Calculated properties

crystal & symmetry & theory & result \\
\hline
monoclinic La-Pt compound La$_{6}$Pt$_{5}$ & C2/m, #12 & DFT-r2SCAN & La 5d projected DOS at the Fermi level (states/eV per La atom) 0.85; La 4f projected DOS at the Fermi level (states/eV per La atom) 0.11; Pt 5d projected DOS at the Fermi level (states/eV per Pt atom) 0.062 \\
Ti2Rh2Zn3 & C2/m & DFT-r2SCAN & Ti 3d projected DOS at the Fermi level (states/eV per Ti atom) 0.80; Rh 4d projected DOS at the Fermi level (states/eV per Rh atom) 0.15; Zn 3d projected DOS at the Fermi level (states/eV per Zn atom) 0.009 \\
orthorhombic Sr-Ag-Ga compound Sr$_{3}$AgGa$_{2}$ & Cmmm, #65 & DFT-r2SCAN & Sr 4d projected DOS at the Fermi level (states/eV per Sr atom) 0.49; Ag 4d projected DOS at the Fermi level (states/eV per Ag atom) 0.023; Ga 4s projected DOS at the Fermi level (states/eV per Ga atom) 0.041; Ga 4p projected DOS at the Fermi level (states/eV per Ga atom) 0.68 \\
orthorhombic Sc-Mg compound ScMg & Pmmn, #59 & DFT-r2SCAN & Sc 3d projected DOS at the Fermi level (states/eV per Sc atom) 1.35 \\